ordered Ga₀.₅Al₀.₅Sb(010) surface [Cm], 5.6 Å thick by PET-MAD-S 1.6 (machine-learned potential) -> surface energy 0.3 J/m2
Ti1 W2(112̄0) surface [P3̄m1], 11.1 Å thick by EAM (force field) -> surface energy 2.1 J/m2
fcc Ir(110) surface [Fm3̄m], 12.2 Å thick by SevenNet-l3i5 (machine-learned potential) -> surface energy 2.8 J/m2
Pt1 Sn4(110) surface [Ccce], 11.2 Å thick by r2SCAN meta-GGA -> surface energy 0.6 J/m2
ordered W₀.₅Mo₀.₅Si₂(010) surface [P2₁/m], 9.1 Å thick by GGA-PBE -> surface energy 2.2 J/m2
NiSi2 [Fm-3m], (111) surface, 15.6 Å film by SevenNet-0 (machine-learned potential) -> surface energy 0.8 J/m2
tistarite (Ti₂O₃), (0001) slab, 7.0 Å thick by GGA-PBE -> surface energy 1.5 J/m2
W(111) surface [Im3̄m], 3.6 Å thick by DFT-LDA (remark: doubtful: it includes the strain energy of another functional's geometry) -> surface energy 3.9 J/m2; vs measured: W (Im-3m): mean surface energy = 2.9 J/m² (crystal-vapor)
L12 Fe₃Pt(111) surface, 10.6 Å thick by GGA-PBEsol -> surface energy 2.3 J/m2
Fe1 Ni1(112̄0) surface [R3̄m], 4.9 Å thick by GGA-PBE (remark: doubtful: it includes the strain energy of another functional's geometry) -> surface energy 2.6 J/m2
FeNiB2 [P21/m], (010) surface, 7.5 Å film by PET-OMat-S (machine-learned potential) -> surface energy 2.8 J/m2
C2 Si1 Zr1(112̄0) surface [P6₃mc], 8.2 Å thick by revPBE (remark: doubtful: it includes the strain energy of another functional's geometry) -> surface energy 1.0 J/m2